We ran GAM on In₆O (R-3m) and found that its calculated VBM–CBM gap is 0.0 eV. When C₈H₂₀Cu₂I₂N₄S₄ (P-1) is calculated with HSE06+D3, the calculated VBM–CBM gap is 3.3 eV. We ran revTPSS on NaLaZr2O6 (R3) (-1.5% uniaxial strain along [1-100]) and found that its calculated VBM–CBM gap is 4.1 eV. We ran DD-RSH-CAM on C11H17NO3 (P1) (at 2 GPa) and found that its calculated VBM–CBM gap is 7.6 eV.